{"compound": "TiNbCo2Pt2Al2", "space_group": "Pmmm", "system": "1 + 1 superlattice", "method": "PBEsol", "cell volume per atom [Å³ per atom]": 13.8}